Within the RPA on formation and cohesion (on r²SCAN's orbitals), LaIn5 in Cmmm (remark: from fcc In) is found to have a formation energy by the RPA of -0.31 eV per atom.

LiV4O5F7 in P1, No. 1 was studied in r²SCAN+U, where its calculated band gap equals 0.81 eV.

Within r2SCAN, Y2NiOs3 in P63/mmc, No. 194 is found to have a formation energy of -0.34 eV per atom.

A (114)-oriented surface of Sc3Ag4Al4 in Immm, No. 71 was studied in r2SCAN, where its work function equals 3.98 eV.

ScNi5 in P6/mmm, No. 191 was studied in r2SCAN, where its shear modulus equals 86 GPa and its Young's modulus equals 222 GPa.

Within r²SCAN+rVV10, RbLiBr2 in Cmcm, No. 63 is found to have a shear modulus of 8 GPa and a Young's modulus of 21 GPa.

Ca6VO8 in Fm-3m, No. 225 was studied in r2SCAN, where its formation energy equals -3.12 eV per atom.

NaAu3O4 in C2/m was studied in HSE06, where its calculated least direct gap equals 1.62 eV and its calculated band gap with spin-orbit coupling equals 0.94 eV.